Formula & Case & Method & Remark & C_Q (e²qQ/h) of ¹¹⁵In [MHz] \\
\hline
amorphous In-Zn mixed oxide with a molar In-to-Zn ratio of 5:1 & In atom (bonded to 6 O; 2.95 Å from the defect) at interstitial H (charge +1; as a hydroxyl; nearest metals In at 2.5 Å, In at 2.6 Å, In at 2.7 Å, In at 2.8 Å and Zn at 2.9 Å) & HSE06 on r2SCAN geometries & such values missed their lab check, which had only other elements; a learned potential made the glass & 103 \\